formula; symmetry; experimental value; method; result
AgIn2AsS2; I-4m2; -; LDA; "shear modulus (Hill average) 19.10 GPa; Young's modulus (Hill average) 52.39 GPa; elastic constant C11 104.2 GPa; elastic constant C12 41.59 GPa; elastic constant C13 59.41 GPa; elastic constant C33 81.70 GPa"
MgZrZn2; P4/mmm; -; PET-MAD-S 1.6 (machine-learned potential); "shear modulus (Hill average) 34.67 GPa; Young's modulus (Hill average) 90.06 GPa; elastic constant C11 103.3 GPa; elastic constant C12 64.76 GPa; elastic constant C13 62.66 GPa; elastic constant C33 87.70 GPa"
CsZnSb; P-6m2; -; PET-OMat-S+D3(BJ) (machine-learned potential); "shear modulus (Hill average) 17.71 GPa; Young's modulus (Hill average) 42.98 GPa; elastic constant C11 71.47 GPa; elastic constant C12 19.03 GPa; elastic constant C13 6.29 GPa; elastic constant C33 35.92 GPa"
CsBC; P-6m2; -; PET-OMAD-S (machine-learned potential); "shear modulus (Hill average) 100.4 GPa; Young's modulus (Hill average) 235.8 GPa; elastic constant C11 370.5 GPa; elastic constant C12 106.3 GPa; elastic constant C13 0.84 GPa; elastic constant C33 209.1 GPa"
CrCo2; Immm; -; PET-OMat-S (machine-learned potential); "shear modulus (Hill average) 118.2 GPa; Young's modulus (Hill average) 295.5 GPa; Poisson's ratio (Hill average) 0.250; longitudinal speed of sound in a polycrystal 6.346 km/s; transverse speed of sound in a polycrystal 3.663 km/s; elastic Debye temperature 549.9 K"
CaCdAgIn; F-43m; -; PET-OMAD-S (machine-learned potential); "shear modulus (Hill average) 17.73 GPa; Young's modulus (Hill average) 47.86 GPa; elastic constant C11 62.70 GPa; elastic constant C12 48.41 GPa; elastic constant C44 32.01 GPa; Poisson's ratio (Hill average) 0.350"
CrB-type HfNi; -; -; PET-OMAD-S (machine-learned potential); "shear modulus (Hill average) 47.48 GPa; Young's modulus (Hill average) 128.5 GPa; Poisson's ratio (Hill average) 0.353; longitudinal speed of sound in a polycrystal 4.093 km/s; transverse speed of sound in a polycrystal 1.949 km/s; elastic Debye temperature 260.3 K"
Zr2CoAl8; P4/mmm; -; MACE-MPA-0 (machine-learned potential); "shear modulus (Hill average) 78.93 GPa; Young's modulus (Hill average) 194.5 GPa; elastic constant C11 211.4 GPa; elastic constant C12 70.23 GPa; elastic constant C13 76.38 GPa; elastic constant C33 221.2 GPa"
rhombohedral BaTiO3; -; "BaTiO3 (P4mm): Young's modulus 110 GPa (ceramic, poled); BaTiO3 (tetragonal, P4mm): shear modulus 67 GPa (polycrystal, 293 K, isotropic average from single-crystal data)"; r2SCAN; "shear modulus (Hill average) 57.08 GPa; Young's modulus (Hill average) 147.4 GPa; elastic constant C11 266.0 GPa; elastic constant C12 74.37 GPa; elastic constant C13 34.27 GPa"
YPd3Ga4; P4/mmm; -; PET-OMat-S (machine-learned potential); "shear modulus (Hill average) 11.44 GPa; Young's modulus (Hill average) 32.98 GPa; elastic constant C11 97.89 GPa; elastic constant C12 91.08 GPa; elastic constant C13 91.64 GPa; elastic constant C33 111.9 GPa"
K2SiCl6; Fm-3m; -; N12; "shear modulus (Hill average) 6.88 GPa; Young's modulus (Hill average) 17.58 GPa; elastic constant C11 20.02 GPa; elastic constant C12 9.76 GPa; elastic constant C44 8.38 GPa"
NaAsS2; R-3m; -; vdW-DF-cx; "shear modulus (Hill average) 32.19 GPa; Young's modulus (Hill average) 79.09 GPa; elastic constant C11 105.7 GPa; elastic constant C12 23.70 GPa; elastic constant C13 27.10 GPa"
Ag2HgPbSe2Te2; Fmm2; -; PET-OMAD-S (machine-learned potential); "shear modulus (Hill average) 8.82 GPa; Young's modulus (Hill average) 24.78 GPa; Poisson's ratio (Hill average) 0.405; longitudinal speed of sound in a polycrystal 2.811 km/s; transverse speed of sound in a polycrystal 1.125 km/s; elastic Debye temperature 120.9 K"
Y2TeH4; R-3m; -; r2SCAN; "shear modulus (Hill average) 56.42 GPa; Young's modulus (Hill average) 136.3 GPa; elastic constant C11 166.7 GPa; elastic constant C12 39.52 GPa; elastic constant C13 28.69 GPa"
Sr2AgAs; R-3m; -; PBEsol; "shear modulus (Hill average) 15.22 GPa; Young's modulus (Hill average) 38.48 GPa; elastic constant C11 56.78 GPa; elastic constant C12 17.57 GPa; elastic constant C13 21.17 GPa"
RbKAg2Te2; P-3m1; -; MACE-MPA-0 (machine-learned potential); "shear modulus (Hill average) 11.99 GPa; Young's modulus (Hill average) 30.19 GPa; elastic constant C11 63.10 GPa; elastic constant C12 29.19 GPa; elastic constant C13 7.25 GPa; elastic constant C33 18.52 GPa"
SnSi2Ge3; Cm; -; GFN1-xTB (tight binding); "shear modulus (Hill average) 34.35 GPa; Young's modulus (Hill average) 89.30 GPa; Poisson's ratio (Hill average) 0.300; Vickers hardness (empirical estimate) 5.186 GPa; longitudinal speed of sound in a polycrystal 5.206 km/s; transverse speed of sound in a polycrystal 2.783 km/s"
LiBa2AgP2; P-6m2; -; PET-OMAD-S+D3(BJ) (machine-learned potential); "shear modulus (Hill average) 35.03 GPa; Young's modulus (Hill average) 86.22 GPa; elastic constant C11 107.8 GPa; elastic constant C12 29.34 GPa; elastic constant C13 32.91 GPa; elastic constant C33 78.37 GPa"
GeBiSe3; P-31m; -; rVV10; "shear modulus (Hill average) 13.70 GPa; Young's modulus (Hill average) 35.56 GPa; elastic constant C11 69.16 GPa; elastic constant C12 25.88 GPa; elastic constant C13 15.06 GPa; elastic constant C33 33.93 GPa"
KScS2; P-3m1; -; LDA; "shear modulus (Hill average) 35.63 GPa; Young's modulus (Hill average) 89.69 GPa; elastic constant C11 111.1 GPa; elastic constant C12 39.51 GPa; elastic constant C13 32.25 GPa"
Rb4HgSb2; R-3m; -; PET-OMAD-S+D3(BJ) (machine-learned potential); "shear modulus (Hill average) 7.33 GPa; Young's modulus (Hill average) 18.87 GPa; elastic constant C11 25.27 GPa; elastic constant C12 12.11 GPa; elastic constant C13 6.11 GPa; elastic constant C33 34.09 GPa"
Hf4InGaN2; P-6m2; -; SevenNet-0 (machine-learned potential); "shear modulus (Hill average) 48.10 GPa; Young's modulus (Hill average) 130.0 GPa; elastic constant C11 219.9 GPa; elastic constant C12 102.1 GPa; elastic constant C13 118.8 GPa; elastic constant C33 191.9 GPa"
LuWN3; Ama2; -; PBEsol; "shear modulus (Hill average) 67.69 GPa; Young's modulus (Hill average) 174.1 GPa; Poisson's ratio (Hill average) 0.286; longitudinal speed of sound in a polycrystal 4.873 km/s; transverse speed of sound in a polycrystal 2.667 km/s"
In3PAs2; Cmc21; -; GFN1-xTB (tight binding); "shear modulus (Hill average) 17.24 GPa; Young's modulus (Hill average) 47.05 GPa; Poisson's ratio (Hill average) 0.364; Vickers hardness (empirical estimate) 2.604 GPa; longitudinal speed of sound in a polycrystal 3.909 km/s; transverse speed of sound in a polycrystal 1.806 km/s"
Sr2PdGa3; P-6m2; -; SevenNet-0 (machine-learned potential); "shear modulus (Hill average) 10.41 GPa; Young's modulus (Hill average) 28.65 GPa; elastic constant C11 68.09 GPa; elastic constant C12 50.76 GPa; elastic constant C13 24.35 GPa; elastic constant C33 39.90 GPa"
SrPtO3; Cmcm; -; PBEsol; "shear modulus (Hill average) 72.80 GPa; Young's modulus (Hill average) 189.8 GPa; Poisson's ratio (Hill average) 0.304; longitudinal speed of sound in a polycrystal 5.385 km/s; transverse speed of sound in a polycrystal 2.859 km/s"
Rb2AuCuTe2; C2/m; -; PET-OMAD-S (machine-learned potential); "shear modulus (Hill average) 5.88 GPa; Young's modulus (Hill average) 15.46 GPa; Poisson's ratio (Hill average) 0.315; longitudinal speed of sound in a polycrystal 2.086 km/s; transverse speed of sound in a polycrystal 1.084 km/s; elastic Debye temperature 107.5 K"
Sc2MoC2; C2/c; -; MACE-MPA-0 (machine-learned potential); "shear modulus (Hill average) 84.42 GPa; Young's modulus (Hill average) 212.6 GPa; Poisson's ratio (Hill average) 0.259; longitudinal speed of sound in a polycrystal 7.169 km/s; transverse speed of sound in a polycrystal 4.088 km/s; elastic Debye temperature 564.0 K"
In2PbBr6; R3; -; PET-MAD-S 1.6 (machine-learned potential); "shear modulus (Hill average) 3.45 GPa; Young's modulus (Hill average) 9.39 GPa; elastic constant C11 15.12 GPa; elastic constant C12 9.82 GPa; elastic constant C13 8.20 GPa; elastic constant C33 17.69 GPa"
Co3Al2Ge2; Immm; -; PET-OMat-S (machine-learned potential); "shear modulus (Hill average) 74.43 GPa; Young's modulus (Hill average) 190.9 GPa; Poisson's ratio (Hill average) 0.282; longitudinal speed of sound in a polycrystal 6.010 km/s; transverse speed of sound in a polycrystal 3.309 km/s; elastic Debye temperature 465.5 K"
YLuRu4Ge2Si2; Amm2; -; SevenNet-l3i5 (machine-learned potential); "shear modulus (Hill average) 44.52 GPa; Young's modulus (Hill average) 121.0 GPa; highest zone-centre vibration of the computed cell 366.5 cm⁻¹; energy of mixing from YRu2GeSi and LuRu2GeSi in the I4mm structure 0.834 meV/atom; Poisson's ratio (Hill average) 0.359; longitudinal speed of sound in a polycrystal 4.911 km/s"
CaH4O2BrCl; Imm2; -; MACE-MPA-0 (machine-learned potential); "shear modulus (Hill average) 5.39 GPa; Young's modulus (Hill average) 14.87 GPa; Poisson's ratio (Hill average) 0.379; longitudinal speed of sound in a polycrystal 3.817 km/s; transverse speed of sound in a polycrystal 1.685 km/s; elastic Debye temperature 213.7 K"